DFT results

Rh(CH2CHCHCH2)(ad) + O(ad) → Rh(ad) + CH2CHCHCH2O(ad) on Rh(211)
functional: rev-vdW-DF2
remark: the saddle is only one stage's, and another may be higher; DFT didn't follow the whole path
d(Rh–C) at the transition state for the bond being cleaved: 2.34 angstrom
d(C–O) at the transition state for the incipient bond: 2.00 angstrom
imaginary frequency of the transition state (magnitude, rigid slab): 426 cm⁻¹
net QTAIM charge on the adsorbate in the transition state: -0.58 e
ΔZPE‡ (forward): -0.03 eV